DFT results

compound & space group & case & theory & result \\
\hline
CoNi2Al2 & - & film with its surfaces parallel to the (001) planes, about 7 Å thick (on the ordered crystal's own axes), with Ag for the outermost Ni & PBEsol & density of electronic states g(E) within roughly 0.2 eV on either side of the Fermi level 0.365 states/eV per atom; near-E_F spin polarization 34.11 %; maximum site-projected spin moment 0.342 μ_B \\
WRu2Ir & Cmcm & - & PBEsol & formation energy -0.24 eV per atom \\
SrCaZrPbO6 & R3 & - & vdW-DF2 & bulk modulus 106 GPa \\
NbSiSb(101) surface & P4/nmm & 9.9 Å film & r2SCAN+SOC & density of electronic states g(E) within roughly 0.2 eV on either side of the Fermi level 0.649 states/eV per atom \\